DFT results

ordered AgSn0.5Ge0.5Br3 (R3) by TASK (remark: doubtful) → directional harmonic mean hole mass ⟨1/mh*⟩⁻¹ 1.830 m0
In2ZnCu2Se2S3 (Cm) by HSE → directional harmonic mean hole mass ⟨1/mh*⟩⁻¹ 0.386 m0, excess enthalpy over a mechanical mixture of Cm Cu2ZnIn2S5 and Cm Cu2ZnIn2Se5 4.376 meV atom⁻¹
Au2SiSe3 (Cmc21) by GGA-PBEsol → directional harmonic mean hole mass ⟨1/mh*⟩⁻¹ 0.742 m0
ZrOHI (R-3m) by r2SCAN+D3(BJ) → directional harmonic mean hole mass ⟨1/mh*⟩⁻¹ 0.540 m0
TlRbTe (R3m) by MGGAC → directional harmonic mean hole mass ⟨1/mh*⟩⁻¹ 0.819 m0
ordered GaAs0.8Sb0.2 (I-4) by GGA-PBEsol (remark: doubtful: the gap is so narrow that the bands may be inverted) → directional harmonic mean hole mass ⟨1/mh*⟩⁻¹ 0.050 m0
ScBiSe3 (P21/m) by mBEEF → directional harmonic mean hole mass ⟨1/mh*⟩⁻¹ 0.527 m0
LaInRb2S4 (P2/m) by SCAN → directional harmonic mean hole mass ⟨1/mh*⟩⁻¹ 0.714 m0
MgLuNO (P4/mmm) by WC → directional harmonic mean hole mass ⟨1/mh*⟩⁻¹ 0.242 m0
ordered Mg0.5Hg0.5Te (Pmn21) by r²SCAN → directional harmonic mean hole mass ⟨1/mh*⟩⁻¹ 0.214 m0
ScCa2O3Cl (P4/nmm) by r²SCAN → directional harmonic mean hole mass ⟨1/mh*⟩⁻¹ 1.572 m0
Rb2CuAuO4 (Amm2) by TASK (remark: doubtful) → directional harmonic mean hole mass ⟨1/mh*⟩⁻¹ 2.356 m0